DFT results

PET-OMat-S (machine-learned potential) gives orthorhombic SnZn4Se5 (Imm2) (+1% biaxial strain in the (001) plane, other dimensions held) a strain-induced change in total energy of 1.580 meV atom⁻¹ and a mean in-plane normal stress in the tension-positive convention of 0.955 GPa.
r2SCAN gives trigonal MgHg5Se4Te2 (P3m1) (-1% biaxial strain in the (0001) plane) a strain-induced change in total energy of 1.523 meV atom⁻¹ and a mean in-plane normal stress in the tension-positive convention of -0.788 GPa.